First-principles data

c-boron nitride, C-on-B substitution adjacent to a C-on-N substitution, charge +1, spin 1/2, about Cs symmetry by HSE06 → total spin-up minus spin-down population of the B atoms 0.15 electrons, total spin-up minus spin-down population of the C atoms 0.31 electrons, total spin-up minus spin-down population of the N atoms 0.54 electrons